First-principles data

| crystal | symmetry | case | functional | remark | result | expt. |
|---|---|---|---|---|---|---|
| Cr2Pt9Zn | P4/mmm, tetragonal | - | DFT-r2SCAN | - | average Bader volume of Cr 9.4 Å^3; average Bader volume of Pt 16.5 Å^3; average Bader volume of Zn 9.8 Å^3 | - |
| NaCoMnCl6 | C2/c, monoclinic | - | r2SCAN+U | - | total magnetic moment per atom 0.44 μB per atom | - |
| Ca5Ti2N6 | C2/c, monoclinic | - | DFT-r2SCAN | - | average Bader charge of Ca 1.47 e; average Bader charge of Ti 1.86 e; average Bader charge of N -1.84 e | - |
| SrMg2Zn2Sn2 | R-3m, rhombohedral | - | DFT-r2SCAN | - | intraband plasma frequency 3.41 eV; rms band velocity at the Fermi level 7.75 ×10⁵ m/s; product of resistivity and mean free path 34.9 ×10⁻¹⁶ Ω m²; smallest intraband plasma frequency 2.58 eV; ωp,max 3.76 eV; ρλ product along the best axis 30.1 ×10⁻¹⁶ Ω m² | - |
| YScSe3 | R3c, rhombohedral | - | r2SCAN+rVV10 | - | energy separation between the two highest valence bands 0.03 eV | - |
| MnN | P-1, triclinic | - | DFT-r2SCAN | - | Curie-Weiss temperature θCW -1160 K | - |
| Y3Pd2Sn3 | Cmcm | - | DFT-r2SCAN | - | average Bader volume of Y 17.0 Å^3; average Bader volume of Pd 25.2 Å^3; average Bader volume of Sn 28.9 Å^3 | - |
| BaPb2Sn3Te6 | C2/m | 119Sn Mössbauer spectrum | r2SCAN+rVV10 | - | mean isomer shift δ with respect to CaSnO3 or SnO2 3.66 mm/s | - |
| BaAgAmSe3 | Cmcm | - | r2SCAN+rVV10 | - | computed band gap with SOC 0.00 eV | - |
| PrCuSi | P6_3/mmc, hexagonal | - | DFT-r2SCAN | - | reflectance at 450 nm 31 %; reflectance at 550 nm 31 %; reflectance at 633 nm 44 %; reflectance at 650 nm 47 % | - |
| CsLiZnTe2 | I-4m2 | - | r2SCAN+rVV10 | - | CBM effective mass 0.24 m_0 | - |
| NbNiPt2 | Pmmn | - | DFT-r2SCAN | metallic, and in good metals electrons carry most of the heat | electron thermal conductivity ke at 300 K (WF law) 38 W/m-K; K/μ 2.73; longitudinal wave speed cL 4.99 km s⁻¹; sound velocity vT (shear mode) 2.48 km s⁻¹; mean acoustic wave velocity 2.78 km s⁻¹; Debye characteristic temperature 339 K; minimum lattice thermal conductivity κ_min 0.93 W/m-K | - |
| ordered LiBaSb0.5As0.5 | P-6m2, hexagonal | - | r2SCAN+rVV10 | - | minimum Li–As interatomic distance 2.75 angstrom; minimum Li–Sb interatomic distance 2.75 angstrom; minimum Li–Ba interatomic distance 3.49 angstrom | - |
| HfCo5Al4 | P4/mmm, tetragonal | - | DFT-r2SCAN | - | EFG tensor eigenvalue Vzz for Hf 13.5 ×10²¹ V/m²; asymmetry parameter of the electric field gradient at Hf 0.38; Hf NQCC (absolute value) 1099 MHz; highest nuclear quadrupole resonance frequency of hafnium 232 MHz | - |
| Zr2Pd4Al3 | C2/m, monoclinic | - | DFT-r2SCAN | - | Fermi-level density of states 0.48 per eV per atom | - |
| rock salt TaC | Fm-3m, cubic | - | DFT-r2SCAN | metallic, and in good metals electrons carry most of the heat | electron thermal conductivity ke at 300 K (WF law) 38 W/m-K; K/μ 1.47; longitudinal wave speed cL 6.71 km s⁻¹; sound velocity vT (shear mode) 4.01 km s⁻¹; mean acoustic wave velocity 4.44 km s⁻¹; Debye characteristic temperature 592 K; minimum lattice thermal conductivity κ_min 1.6 W/m-K | Debye temperature 572 K (NaCl type, from elastic constants) |